First-principles data

Ga1 Pd2 Te1 (P2₁/c, #14) by DFT (r2SCAN) → modulus of elasticity in shear 31 GPa, Young's modulus of elasticity 84 GPa
ordered Mg₀.₅Zn₀.₅S (Pna2₁, #33), carriers: electrons by full matrix elements in PBEsol, on HSE06's bands → μe from full e–ph matrix elements 270 cm2/V·s